DFT results

According to r2SCAN+rVV10, PdICl (space group Pc, No. 7) has a calculated band gap of 0.6 eV.